DFT results

tetragonal FrLiMgTe₂ (space group I-4m2, no. 119), neutral magnesium-on-lithium antisite defect, 25 atoms per supercell, pure elements as reference | MS1 (remark: doubtful: it includes the strain energy of another functional's geometry) | E_f: 2.1 eV
monoclinic Mg₃Hf₂TaN₆ (space group C2/m, no. 12), neutral hafnium-on-magnesium antisite defect (site 1 of 2), 36 atoms per supercell, pure elements as reference | DFT-PBEsol | E_f: -1.6 eV
TiNb3CN3 (space group Pm-3m), neutral Nb-on-Ti antisite, 32-atom cell, from the pure elements | SCAN+rVV10 (remark: doubtful: it includes the strain energy of another functional's geometry) | E_f: 1.5 eV
orthorhombic Ta₅B₂P (space group Fmmm, no. 69), neutral vacancy on the tantalum sublattice (4-fold site), 32 atoms per supercell, pure elements as reference | DFT-PBEsol | E_f: 3.1 eV
Fe4CoAl (space group P4/mmm), neutral Al-on-Fe antisite (14-fold site), 24-atom cell, from the pure elements | r2SCAN+rVV10 | E_f: -0.1 eV
YPtSi (space group Pnma), neutral Pt-on-Si antisite, 24-atom cell, from the pure elements | rev-vdW-DF2 (remark: doubtful: it includes the strain energy of another functional's geometry) | E_f: 0.4 eV
tetragonal Nb₁₄WFe (space group P4/mmm, no. 123), neutral vacancy on the niobium sublattice (site 4 of 5), 32 atoms per supercell, pure elements as reference | DFT-PBEsol | E_f: 3.1 eV
triclinic Nb₄GeSe₈ (space group P-1, no. 2), neutral germanium-on-niobium antisite defect (site 1 of 2), 26 atoms per supercell, pure elements as reference | DFT (LDA) (remark: doubtful: it includes the strain energy of another functional's geometry) | E_f: 3.4 eV
AuCuIn2Sn4 (space group P3m1), neutral Sn-on-Cu antisite, 32-atom cell, from the pure elements | hybrid DFT (HSE06) (remark: doubtful: it includes the strain energy of another functional's geometry) | E_f: 0.4 eV
orthorhombic Cu₁₄ZnGe (space group Amm2, no. 38), neutral vacancy on the copper sublattice (site 4 of 7), 48 atoms per supercell, pure elements as reference | SG4 (remark: doubtful: it includes the strain energy of another functional's geometry) | E_f: 1.2 eV
tetragonal Ca₂Zn₃Ga₄Al (space group P-4m2, no. 115), neutral zinc-on-gallium antisite defect (site 2 of 3), 40 atoms per supercell, pure elements as reference | r2SCAN+SOC (remark: doubtful: it includes the strain energy of another functional's geometry) | E_f: 0.2 eV
orthorhombic SrCo₂Ga₅ (space group Immm, no. 71), neutral vacancy on the gallium sublattice (8-fold site), 32 atoms per supercell, pure elements as reference | PET-OMat-S (machine-learned potential) | E_f: 1.7 eV
monoclinic Pd₅AuAl₆ (space group P2/m, no. 10), neutral gold-on-palladium antisite defect (site 2 of 3), 24 atoms per supercell, pure elements as reference | SCAN (remark: doubtful: it includes the strain energy of another functional's geometry) | E_f: 0.9 eV
YRh2Bi2 (space group Pmmn), neutral Bi vacancy (10-fold site), 30-atom cell, from the pure elements | DFT-PBEsol | E_f: 1.4 eV
cubic Cs₂TaBr₆ (space group Fm-3m, no. 225), neutral oxygen interstitial, 36 atoms per supercell, pure elements as reference | DFT (r2SCAN) | E_f: -2.8 eV
trigonal Ta₃Nb₂CrC₆ (space group P3m1, no. 156), neutral tantalum-on-niobium antisite defect (site 2 of 2), 48 atoms per supercell, pure elements as reference | SevenNet-0 (machine-learned potential) | E_f: -0.3 eV
trigonal TiPt₃Te₈ (space group P-3m1, no. 164), neutral vacancy on the tellurium sublattice (site 1 of 4), 36 atoms per supercell, pure elements as reference | optPBE-vdW (remark: doubtful: it includes the strain energy of another functional's geometry) | E_f: 1.3 eV
MnCoP6 (space group C2/m), neutral P vacancy (site 2 of 4), 32-atom cell, from the pure elements | DFT (r2SCAN) | E_f: 2.6 eV
CdHg2ZnTe4 (space group R3m), neutral Te vacancy (next to 4 Hg), 32-atom cell, from the pure elements | DFT (LDA) (remark: doubtful: it includes the strain energy of another functional's geometry) | E_f: 3.1 eV
monoclinic CdHg₂Zn₃Te₆ (space group Cm, no. 8), neutral vacancy on the mercury sublattice (site 2 of 2), 36 atoms per supercell, pure elements as reference | DFT (r2SCAN) | E_f: 1.9 eV
tetragonal MoMnNi₁₄ (space group P4/mmm, no. 123), neutral manganese-on-nickel antisite defect (site 5 of 5), 32 atoms per supercell, pure elements as reference | SevenNet-0 (machine-learned potential) | E_f: 0.2 eV
tetragonal MnPt₇Ge₂Bi₂ (space group I4/mmm, no. 139), neutral nitrogen interstitial, 24 atoms per supercell, pure elements as reference | BEEF-vdW (remark: doubtful: it includes the strain energy of another functional's geometry) | E_f: 2.1 eV
monoclinic Ge₅Si₂C (space group Pm, no. 6), neutral fluorine interstitial, 32 atoms per supercell, pure elements as reference | PET-MAD-S 1.6 (machine-learned potential) | E_f: -2.1 eV
trigonal LiRhSe₂ (space group P-3m1, no. 164), neutral argon interstitial, 36 atoms per supercell, pure elements as reference | SCAN | E_f: 4.6 eV
tetragonal IrCo₃Al₄ (space group P4/mmm, no. 123), neutral cobalt-on-iridium antisite defect, 32 atoms per supercell, pure elements as reference | DFT-PBEsol | E_f: 0.7 eV
orthorhombic ordered CsCuS₀.₅Se₀.₅ (space group Amm2, no. 38), neutral vacancy on the sulfur sublattice, 36 atoms per supercell, pure elements as reference | DFT (LDA) (remark: doubtful: it includes the strain energy of another functional's geometry) | E_f: 3.8 eV
orthorhombic Y₃GaSi₃ (space group Imm2, no. 44), neutral vacancy on the silicon sublattice (9-fold site), 35 atoms per supercell, pure elements as reference | DFT-PBEsol | E_f: 2.2 eV
monoclinic ordered W₀.₅Mo₀.₅S₁.₅Te₀.₅ (space group Pm, no. 6), neutral tellurium-on-molybdenum antisite defect (next to 5 S and 1 Te), 24 atoms per supercell, pure elements as reference | vdW-DF2 (remark: doubtful: it includes the strain energy of another functional's geometry) | E_f: 7.4 eV
monoclinic ordered InP₀.₁₂₅As₀.₃₇₅Sb₀.₅ (space group Pm, no. 6), neutral arsenic-on-indium antisite defect (site 8 of 8), 32 atoms per supercell, pure elements as reference | MACE-MPA-0+D3(BJ) (machine-learned potential) | E_f: 1.2 eV
trigonal Ba₃SSe₂ (space group P-3m1, no. 164), neutral sulfur-on-selenium antisite defect, 24 atoms per supercell, pure elements as reference | DFT-PBEsol | E_f: -0.1 eV
trigonal SnPtS₃Te (space group P3m1, no. 156), neutral vacancy on the tellurium sublattice, 24 atoms per supercell, pure elements as reference | PET-OMat-S (machine-learned potential) (remark: doubtful: it includes the strain energy of another functional's geometry) | E_f: -0.3 eV
Sc4Ni5Zn (space group P4/mmm), neutral C interstitial, 40-atom cell, from the pure elements | DFT (r2SCAN) (remark: doubtful) | E_f: -0.5 eV